When Ba2HfTaO6 (space group P4/mmm) (-2.4% strain applied along the [001] axis) is calculated with DFT (r2SCAN) (remark: doubtful: the k-mesh, or the interpolation on it, may be too coarse), the near-Fermi-level density of states (DOS, window half-width ≈ 0.2 eV) is 0.199 states/eV per atom.
When molybdenum is calculated with DFT (r2SCAN), the near-Fermi-level density of states (DOS, window half-width ≈ 0.2 eV) is 0.560 states/eV per atom and the mean carrier speed at the Fermi energy is 8.602 10⁵ m/s.
We ran PBE+D3(BJ) on CuHg4As3 (space group P-6m2) and found that its near-Fermi-level density of states (DOS, window half-width ≈ 0.2 eV) is 0.381 states/eV per atom.
When NbSiC2 (space group P63mc) is calculated with DFT (PBE), the near-Fermi-level density of states (DOS, window half-width ≈ 0.2 eV) is 0.446 states/eV per atom.
When Pt3SSe3Te2 (space group P3m1) ((0001) in-plane biaxial strain of +1.5%) is calculated with DFT (r2SCAN) (remark: doubtful), the near-Fermi-level density of states (DOS, window half-width ≈ 0.2 eV) is 0.261 states/eV per atom.
When YRh2Si2 (space group I4/mmm) (P = 2 GPa) is calculated with WC, the near-Fermi-level density of states (DOS, window half-width ≈ 0.2 eV) is 0.438 states/eV per atom.
When Nb2CN (space group Imm2) ((010) in-plane biaxial strain of -1.5%) is calculated with DFT-LDA, the near-Fermi-level density of states (DOS, window half-width ≈ 0.2 eV) is 0.499 states/eV per atom and the mean carrier speed at the Fermi energy is 3.503 10⁵ m/s.
We ran DFT (PBE) on Sr2RuSnO6 (space group I4/m) (+1.6% uniaxial strain along [001]) and found that its near-Fermi-level density of states (DOS, window half-width ≈ 0.2 eV) is 0.517 states/eV per atom, its spin polarization near EF is -99.89 % and its largest local spin magnetic moment μ_spin is 1.071 μ_B.
When CoAl2 (space group P-3m1) is calculated with DFT (r2SCAN), the near-Fermi-level density of states (DOS, window half-width ≈ 0.2 eV) is 0.451 states/eV per atom, the mean carrier speed at the Fermi energy is 5.364 10⁵ m/s, the spin polarization near EF is -25.14 % and the largest local spin magnetic moment μ_spin is 1.086 μ_B.
We ran DFT (PBEsol) on Na5NiSO2 (space group P4/mmm) and found that its near-Fermi-level density of states (DOS, window half-width ≈ 0.2 eV) is 0.613 states/eV per atom, its spin polarization near EF is -100 % and its largest local spin magnetic moment μ_spin is 0.789 μ_B.
We ran DFT (PBE) on CsCl-type YAu and found that its near-Fermi-level density of states (DOS, window half-width ≈ 0.2 eV) is 0.594 states/eV per atom, its mean carrier speed at the Fermi energy is 6.054 10⁵ m/s, its G_VRH is 33.76 GPa, its Hill Young's modulus EH is 89.64 GPa, its stiffness matrix element C11 is 129.7 GPa and its stiffness matrix element C12 is 65.02 GPa.
We ran RPBE on Pt2Si (space group I4/mmm) (+1.6% biaxial strain in the (110) plane) and found that its near-Fermi-level density of states (DOS, window half-width ≈ 0.2 eV) is 0.256 states/eV per atom and its mean carrier speed at the Fermi energy is 10.46 10⁵ m/s.